Simulation summary

r2SCAN+rVV10 on rescaled rev-vdW-DF2 geometries gives inward diffusion of N at the Si-terminated IrSi(011) surface (axes b < a < c, the most weakly bound atom of an adsorbed layer of 5.1 N atoms/nm² (4 per cell), with the others left on the surface, from its most stable site up to 2.15 Å deep to that 2.15 to 4.3 Å deep) (remark: not checked against measurements; the layer reconstructs the surface, and other reconstructions may be lower; a whole plane shifted sideways, so it may depend on the slab's size; metastable, as a structure with another adatom moved lies lower) a ZPE-uncorrected overall barrier of 1.86 eV.

transition-state theory with Eckart tunneling on ωB97M-V//ωB97X-D3(BJ) predicts that the gas-phase proton-transfer reaction SiBr4 + CH3C(O)OH → SiBr3OC(CH3)(O) + HBr (remark: this method missed its lab check on rates; part of the path wasn't followed, so the barrier may be higher) has a log10 of the per-collision reaction probability at 100 °C in the high-pressure limit of -13.5, a log10 of the per-collision reaction probability at 200 °C in the high-pressure limit of -11.9, a log10 of the per-collision reaction probability at 300 °C in the high-pressure limit of -10.8 and a log10 of the per-collision reaction probability at 400 °C in the high-pressure limit of -10.0.

HISS predicts that H interstitial near the interface between HfO2 and Ga-terminated GaAs(001) (0.1 Å into the amorphous HfO2 from interface 2, the lower cation-terminated (001) face of GaAs against HfO2, bonded to 1 O at charge +1, bonded to 1 Ga + 1 Hf at charge -1, Fermi level at the VBM of GaAs, against H2 molecules) (remark: one site in one model; the H stays a proton, with its electrons on the stack's own atoms; not checked against measurements) has a formation energy for a defect charge of 0 of 1.27 eV.

r2SCAN+rVV10 gives a free-standing (001) slab of monoclinic (P21/c) ZrO2 with 6 cation layers (2×1 cell, bare faces, 2 nitrogen in place of oxygen and 1 oxygen vacancy per 54 Å² cell, dopants in the second cation layer) (remark: not checked against measurements; includes a move of the O vacancy to the surface; the k-mesh can miss a band edge) an E_vac − E_VBM at the surface closest to the dopants of 6.52 eV, an ionization energy I of the face farther from the dopants of 7.77 eV, a surface electron affinity on the side of the slab closer to the dopants of 2.69 eV, an EA (far face) of 3.94 eV and a calculated bandgap (counting any surface states) of 3.8 eV.

r2SCAN-D4/SMD//B3LYP-D4 predicts that the reaction of HF with AlCl2(SbH2)(H2O) in water to give AlFCl2(H2O) and SbH3 (non-ionized species at 1 mol·L⁻¹ in pure water, solvent not modeled explicitly) (remark: checked against only a few measurements; the continuum hydrates HF too weakly) has a free energy of reaction ΔGr (T = 25 °C) of -139.3 kJ mol⁻¹.

LDA on r2SCAN+rVV10 geometries gives the short-circuited TiN(111)/Pca2_1-Hf0.5Zr0.5O2(001)/TiN(111) heterostructure with each electrode terminated by its Ti plane (8 cation planes thick, ordered alloy, rock-salt TiN strained to fit the film, abrupt single-domain model, polarization counted from cubic fluorite, with 1/2 O removed and 1/2 N added for each outermost cation at its top interface, at the bottom electrode) (remark: the same calculation in r2SCAN+rVV10 missed its lab check; includes any change in the interface's bonding) an n-type SBH difference between polarization states (away from minus toward the electrode) of 0.51 eV.

ωB97X-D3(BJ) predicts that the reactant complex of the gas-phase oxidative addition RhH(PF3)3 + HI → RhH2I(PF3)3 (singlet) has an entropy with respect to the infinitely separated reactants (298 K, 1 bar) of -136.4 J/(mol K) and a net charge of the first reactant fragment from Hirshfeld population analysis of -0.18 e.

r2SCAN predicts that a hafnium–oxygen defect pair (Hf_La–O_i) in hexagonal La2O3 in #164 (-1 charge state, point group C3, close to C3v) (remark: the structure may be metastable in r2SCAN) has a bond length r(O–Hf) in the defect centre of 1.938 Å and a total spin magnetic moment of 0 Bohr magnetons.

LAK + Landauer transport predicts that the bcc Mo Σ13(510)[001] symmetric tilt GB with Ni solute (interstitial occupancy, solute areal density of 1.32×10¹⁴ cm⁻²) (remark: the same calculation in r2SCAN missed its lab check on pure metals' clean boundaries; may not be converged) has an impurity-induced excess boundary resistance (resistance × area) of 0.014 fΩ m², an ASR (area-specific resistance) of 0.639 fΩ m², an average probability of electron reflection of 43.2 % and a Landauer conductance per unit area of 0.6767 ×10¹⁵ S/m².

transition-state theory on HSE06//r2SCAN+rVV10 with r2SCAN+rVV10's prefactor gives Ge/GaAs(110) (single adatom, bare surface) (remark: the same calculation in r2SCAN+rVV10 missed its lab check on barriers) a surface-diffusion hop rate per path, second-lowest-barrier direction, 25 °C of 4.2e-05 s⁻¹, a surface-diffusion hop rate per path, second-lowest-barrier direction, 100 °C of 0.095 s⁻¹, a surface-diffusion hop rate per path, second-lowest-barrier direction, 250 °C of 630 s⁻¹ and a surface-diffusion hop rate per path, second-lowest-barrier direction, 400 °C of 83000 s⁻¹.

transition-state theory with Eckart tunneling on ωB97M-V//ωB97X-D3(BJ) (ωB97X-V for some structures) gives Ni(dmap)2 + OH → Ni(CH3N(CH2)CH2CH(CH3)O)(dmap) + H2O (gas-phase abstraction) (dmap: 1-dimethylamino-2-propoxide) (remark: not checked against measurements; overstated, as the saddle lies below the reactants) a base-10 logarithm of the limiting high-pressure rate constant k∞ in cm³ molecule⁻¹ s⁻¹ at 100 °C of -9.4, a base-10 logarithm of the limiting high-pressure rate constant k∞ in cm³ molecule⁻¹ s⁻¹ at 200 °C of -9.9, a base-10 logarithm of the limiting high-pressure rate constant k∞ in cm³ molecule⁻¹ s⁻¹ at 300 °C of -10.3 and a base-10 logarithm of the limiting high-pressure rate constant k∞ in cm³ molecule⁻¹ s⁻¹ at 400 °C of -10.7.

optB88-vdW//rev-vdW-DF2 gives the reaction CH3CH(CH3)OH* → CH3CH(CH3)O* + H* on Ir(111) precovered with 2.9 PF3 per nm² (1.03 nm² cell) (remark: the same calculation in rev-vdW-DF2 missed its lab check on clean surfaces' barriers; any barrier to entering the layer is left out) an energy of the activated complex relative to the reactant in the gas phase of -0.30 eV.

r2SCAN ΔSCF on r2SCAN+rVV10 geometries predicts that a C atom (in C6H7; bonded to 3 C, and to Ni of the surface) of reacted Pt(MeCp)Me3 (split into C2H6Pt (on Ni and Si), C6H7 (on Ni and Si) and CH3 (on Si)) on pristine NiSi(010) in the Pnma setting with b as the smallest lattice parameter (areal coverage of 0.89 per square nanometer) (remark: its lab check passed, but had no case like this; the thin slab distorts; the surface is metastable, as it has a lower form; other products may be lower) has a BE(C 1s) relative to the Fermi edge with single-line experimental calibration of 284.55 eV.

PBEsol on HSE06 geometries predicts that a scandium–vacancy defect pair (ScAl–VN) in wurtzite AlN (charge 0, spin 1/2, about Cs symmetry, nucleus: N with 4 Al at 1.89 to 1.92 Å, 3.58 Å from the atom with the most spin, mean of 2 alike) has a ¹⁴N isotropic hyperfine coupling constant of 5.37 MHz, a dipolar hyperfine coupling T of ¹⁴N (A∥ = A_iso + 2T) of 0.61 MHz, a ¹⁴N quadrupole coupling constant e²qQ/h of 0.44 MHz and a Voronoi spin population of the atom of 0.014 electrons.

r2SCAN gives interstitial H next to interstitial O in HfO2 in Pca21 (charge -1, at a 3-fold site of O, C1 symmetry, local vibrational mode: the 3rd highest of 3, a bend or wag of H across its bond to O) a harmonic wavenumber shift Δν on substituting ¹⁸O for ¹⁶O at the defect's oxygen site of -1.5 1/cm.

rev-vdW-DF2 gives an ordered monolayer of the thiol C7H8S (R-SH → RS* + H*, R = benzyl, H* on a surface anion) on clean wurtzite ZnO(10-10) (remark: not checked against measurements; a small difference, which magnifies errors) an energy change per molecule added on taking the packing density from 2.39 to 2.98 per nm² (negative if energy is released) of -1.8 eV and an energy change per molecule added on taking the packing density from 2.98 to 3.98 per nm² (negative if energy is released) of -2.0 eV.

LAK ΔSCF on r2SCAN geometries gives a Zn atom (with a share of the trapped electrons; neighbours O at 1.98, 2.03 and 2.08 Å; nearest metal Zn at 2.49 Å; 2.49 Å from the defect) at interstitial H (charge -1; as a hydroxyl; nearest metals Zn at 2.2 Å, Zn at 2.4 Å, Zn at 2.5 Å, Zn at 2.5 Å and Zn at 2.6 Å) in amorphous In-Zn oxide (In:Zn = 1:3) (remark: not checked against measurements; a learned potential made the glass; it may ionize in a larger cell; metals trap two of the electrons, and in HSE06 such forms are almost never as stable as charge +1; without the cell's charged background, about 0.2 eV higher per unit of positive charge) a Zn 2p binding energy relative to the average for zinc in the defect-free film of 0.15 eV.

HSE06 gives an O vacancy near the interface of amorphous ZrO2 on amorphous Al2O3 (1.9 Å into the amorphous Al2O3 from interface 1, at a site bonded to 3 Al) (remark: one site in one model; this method missed its lab check) a 27Al isotropic hyperfine interaction at the main spin-bearing atom, charge state +1 of 422.4 MHz.

PBEsol ΔSCF on r2SCAN+rVV10 geometries gives a surface In atom (bonded to 5 O, and to N of the adsorbate; 1.6 Å below the adsorbate-free surface's top heavy atom) beside reacted Hf(NMe2)4 (turned into C8H25HfN4 (with H from the slab, on In and O)) on OH-terminated bixbyite In2O3(111) with a bridging OH density of 3.4 nm⁻² (areal coverage of 0.56 per square nanometer) (remark: its lab check passed, but had no case like this; its calibration, in a metal, may not carry over; other products may be lower) a BE(In 3d5/2) relative to E_vac of the surface prior to adsorption (single-line experimental calibration) of 448.34 eV.

r2SCAN+rVV10 predicts that an antiparallel bilayer of Bi2Se3 sliding from AbCaB CbAcB to AbCaB AcBaC stacking (bottom-up stacking notation, uppercase anions) (remark: not checked against measurements) has a 2D stiffness coefficient C11 of a single layer of 72.4 N/m and a 2D stiffness coefficient C12 of a single layer of 19.8 N/m.

PBEsol on HSE06 geometries predicts that a zinc–cobalt defect pair (Zn_Si–Co_i) in diamond cubic Si in #227 (charge -1, spin 1, about C3v symmetry, nucleus: Co with 1 Zn at 2.40 Å and 9 Si at 2.48 to 2.78 Å, part of the defect and with the most spin) has a Voronoi spin population of the atom of 1.238 electrons.

r2SCAN predicts that a Zn atom (bonded to 4 O at 1.94 to 2.06 Å) (the higher in coupling of 2 such) in amorphous GaZnO_x (Ga/Zn = 1/5) (defect-free, melt-quenched sample 4) (remark: such values missed their lab check; a learned potential made the glass; the sign means little, as η is near 1) has a ⁶⁷Zn quadrupole coupling constant (C_Q) of -16.9 MHz and a ηQ of 0.99.

r2SCAN+rVV10//rev-vdW-DF2 predicts that the sublimation Zn4(C5H9O)4(Et)4(s) → Zn4(C5H9O)4(Et)4(g) (C5H9O has SMILES [O-]CC1CCC1) (molecular crystal, space group I41/a, Z = 2 in the primitive cell) (remark: the same calculation in rev-vdW-DF2 missed its lab check on differences between like compounds) has a vibrationless sublimation energy Δ_subE at 0 K of 204.7 kJ mol⁻¹ and an enthalpy of sublimation at 298 K of 201.2 kJ mol⁻¹.

r2SCAN+rVV10 gives a surface O atom (bonded to H and 3 Mg, and to Mg of the adsorbate; 0.1 Å above the adsorbate-free surface's top heavy atom; one of 2 alike) beside the adsorbed product of the step O-Mg(C5H5)* + O3 → O-Mg(C5H5O3)* (earlier: MgCp2 binds at O-H and loses Cp as CpH) on (111) facet of MgO, hydroxylated to 13.1 bridging OH per nm² (areal coverage of 1.09 per square nanometer) (remark: the product may have lower forms) a bonded O–H distance of 0.97 Å, a minimum O–Mg bond length of 2.09 Å, a largest bonded O–Mg distance of 2.16 Å and a length of the O-Mg bond to the adsorbed species of 2.06 Å.

ωB97M-V//ωB97X-D3(BJ) gives the gas-phase dissociation SeH(hmds)⁺ → SeH⁺ + hmds (hmds: bis(trimethylsilyl)amido) (remark: not checked against measurements) a ΔE_diss(0 K) of 4.94 eV.

HSE06 gives interstitial Ta in InAl3As4 in P-43m (an ordered alloy) (remark: a lower state may be missing; this method missed its lab check) a highest stable charge state of 2 e.

DD-r2SCAN gives aluminum substituting for titanium (AlTi) in tetragonal SrTiO3 in #140 (total magnetic moment 1 μB for q = 0 and 0 μB for q = -1) (remark: one charge is never the lowest (negative U); depends on the cell's size; may include a distortion of the host itself; from an extrapolated curve; such values missed their lab check) a Franck–Condon relaxation energy in charge state 0 after a vertical transition from charge state -1 of 1.02 eV and a Huang-Rhys parameter for charge state 0, from the relaxed geometry of charge state -1 of 29.

rev-vdW-DF2 gives Cu(hfac)2 adsorbed on Al/Cu-terminated η2-CuAl(001) (axes b < c < a) (hfac: hexafluoroacetylacetonate) a minimum Cu(ads)-Cu(surf) bond distance of 2.44 Å, a d(Cu_ads–Al_surf), shortest of 2.48 Å, a d(O_ads–Al_surf), shortest of 1.78 Å, a d(C_ads–Al_surf), shortest of 2.15 Å, a longest Cu-O bond length in the adsorbate of 2.11 Å and a longest O-C bond length in the adsorbate of 1.41 Å.

PBE0-D3(BJ)/SMD//B3LYP-D4 gives the Ge-Ge bond oxidation of Ge(GeH3)3-GeH3 (germanium cluster model) by H2O2 with NH3 in aqueous solution (concerted oxidation pathway, 3 extra explicit waters, 1 mol L⁻¹ pre-associated etchant) (remark: this method missed its lab check; ωB97M-V's barriers for Ge and SiGe are far above those from measured etch rates) a ΔG‡ at 25 °C (maximum rise in G from the reactants or any prior minimum) of 124.8 kJ mol⁻¹ and a log10(k_Eyring/s⁻¹) per bond at 25 °C with 1 mol/L pre-associated etchant of -9.1.

DD-PBE0 on HSE06 geometries predicts that a germanium–magnesium defect pair (GeAl–MgAl) in alpha-Al2O3 (charge -1, spin 1/2, about C3 symmetry, nucleus: O with 2 Al at 1.83 to 1.84 Å, 1 Ge at 2.02 Å and 1 Mg at 2.11 Å, 2.02 Å from the atom with the most spin, mean of 3 alike) (remark: this charge is never the stable one) has a ¹⁷O isotropic hyperfine coupling constant of -55.9 MHz, a ¹⁷O anisotropic hfi parameter (A∥ − a)/2 of -9.83 MHz, a ¹⁷O quadrupole coupling constant of 3.38 MHz and a Voronoi spin population of the atom of 0.058 electrons.

ωB97X-D3(BJ) predicts that the transition state of the gas-phase ligand exchange V(N(CH3)2)4 + SiH2Cl2 → V(N(CH3)2)3Cl + SiH2ClN(CH3)2 (on the doublet potential energy surface) has a breaking vanadium–nitrogen bond distance of 2.12 Å, a Mayer bond index of the breaking V···N bond of 0.46, a breaking silicon–chlorine bond distance of 2.33 Å, a Mayer bond index of the breaking Si···Cl bond of 0.66, a V···Cl separation in the nascent bond of 2.68 Å and a Mayer bond order of the forming V-Cl bond of 0.43.

r2SCAN+rVV10 gives Cl/Pd(111) with 15.3 Cl atoms nm⁻² adsorbed on the originally clean surface (surface unit cell of 0.79 nm²) (remark: a rebuilt layer, which a real surface needn't reach; its electronic state is in doubt; r2SCAN+rVV10's magnetism here may be an artefact) a number of broken back bonds per cell of 29.